First-principles data

[PBEsol on HSE06 geometries] quartz (silicon(IV) oxide) (space group P3₂21, no. 154), O interstitial paired with a Ge substitutional on Si, charge -1, spin 1/2, about C1 symmetry, nucleus: Si with 4 O at 1.60 to 1.62 Å, 4.25 Å from the atom with the most spin: net spin on the atom (in its Voronoi cell) = 0.000 electrons
[HSE06 on r²SCAN geometries] InGaZnO₄ in the amorphous state, In atom (neighbours O at 2.10, 2.11, 2.24 and 2.42 Å; nearest metal Zn at 2.99 Å; 2.18 Å from the defect) with the most spin in its sphere at an O vacancy (charge +1; the missing O was bonded to 2 In, 1 Ga and 1 Zn; nearest metals Zn at 2.2 Å, In at 2.2 Å, In at 2.4 Å, Ga at 2.8 Å and Zn at 3.2 Å) (remark: a learned potential made the glass; it may ionize in a larger cell; this form is never the stable one in HSE06): net s spin on the atom (in its PAW sphere) = 0.123 electrons, net p spin on the atom (in its PAW sphere) = 0.054 electrons, net d spin on the atom (in its PAW sphere) = 0.009 electrons
[HSE06+rVV10 on r²SCAN+rVV10 geometries] isolated Na atom on substrate-free 1T-SnS₂ single layer with a cross-layer S vacancy pair on nearest-neighbour top and bottom sites (remark: the same calculation in r2SCAN+rVV10 missed its lab check; a site away from the opening is lower): binding energy (at its deepest site, against the free atom, positive if bound) = 2.19 eV, energy relative to an adatom on the pristine sheet (at its deepest site) = 0.01 eV
[PBEsol ΔSCF on HSE06 geometries] structural model 2 of SiO₂ on (001)-oriented Si, Si atom (bonded to 1 H at 1.58 Å, 1 O at 1.63 Å and 2 Si at 2.34 to 2.37 Å; bonded to the added H; 2.4 Å into the Si from the interface) at interstitial H (charge +1; 1.9 Å into the Si from the interface) in a stack (remark: atoms' shifts narrowly missed their lab check; one small model of the interface; the frozen core made Si's shifts 12% too large in test molecules): core-level Si 2p binding-energy shift (relative to the same atom without the defect) = 0.90 eV, initial-state part of the Si 2p shift (relative to the same atom without the defect) = 0.99 eV, final-state (screening) part of the Si 2p shift (relative to the same atom without the defect) = -0.09 eV
[harmonic transition-state theory on rev-vdW-DF2] RhCl(PF₃)₂* → Rh(PF₃)₂* + Cl* on Rh(111) precovered with 2.5 Cl/nm², in-plane cell area 1.57 nm² (remark: this method missed its lab check on clean surfaces' barriers; it may split as it lands; may be too fast, as any rise to the separated fragments isn't counted): log10 of the forward rate constant in s⁻¹ (200 °C) = 11.8, log10 of the forward rate constant in s⁻¹ (300 °C) = 11.9, log10 of the forward rate constant in s⁻¹ (400 °C) = 12.1
[optB88-vdW//rev-vdW-DF2] atomic Si adsorbed on Ni-terminated δ-Ni2Si(100) (axes b < a < c) (remark: the same calculation in rev-vdW-DF2 missed its lab check; the surface itself rearranges): formation energy (against SiH4(g) and H2(g)) = -0.53 eV
[rev-vdW-DF2//r²SCAN+rVV10] a-Al₂O₃ slab with 7.2 surface OH per nm², reaction WF6 → WF5* + F* at a full inhibitor layer of aniline (bound by aniline + OH* → C6H6N* + H2O; 4.5 per nm²), A = 1.11 nm² per cell (remark: not checked against measurements; one patch of a glass that a learned potential made; the slab has a lower form): reaction energy (from the separated reactants to the adsorbed products) = 2.29 eV
[PBE0-D3(BJ)//ωB97X-D3(BJ)] gas-phase dissociative ionization e⁻ + CH2FCH=CH2 → CH2FCHCH⁺ (rearranged) + H + 2 e⁻, parent molecule: 3-fluoropropene: thermochemical threshold energy at 0 K = 12.55 eV
[HSE06-D3(BJ)//r²SCAN+rVV10 with a ωB97M-V cluster correction] NH₂/NH-terminated β-Si₃N₄(0001) (6.0 and 6.0 nm⁻², respectively), reaction N-SiH2I* + NH2 → N-SiH2(NH2)* + I (ligand's substitution by a radical; following N-H* + SiH2I2 → N-SiH2I* + HI; the grafted Si is bonded to one NH of the surface), in-plane supercell area of 1.50 nm² (remark: not checked against measurements; its electronic state is in doubt; no saddle was found): overall barrier (largest rise from any state to a later one, desorption included) = 0.34 eV
[r2SCAN meta-GGA] InGaZnO₄:Zr (R3m, 11.1% substitution on the In site, [Zr] = 1.4×10²¹ cm⁻³), Ga and Zn ordered into separate layers, periodic impurities in the neutral charge state, lattice vectors from r2SCAN before doping, SOC off (remark: not checked against measurements): Fermi level above the conduction band edge (undoped host with as many electrons in rigid bands) = 1.338 eV, density of states at the Fermi level (undoped host with as many electrons in rigid bands) = 2.1e+21 per eV per cm³
[ωB97M-V//ωB97X-D3(BJ)] the gas-phase dissociative ionization e⁻ + EtOH → OEt⁺ (rearranged) + H + 2 e⁻, parent molecule: ethanol: thermochemical threshold energy at 0 K = 10.60 eV
[CCSD(T)//ωB97X-D3(BJ)] gas-phase dissociative ionization e⁻ + SbH2(NHMe) → SbH(NHMe)⁺ + H + 2 e⁻ (remark: not checked against measurements): thermochemical threshold energy at 0 K = 9.57 eV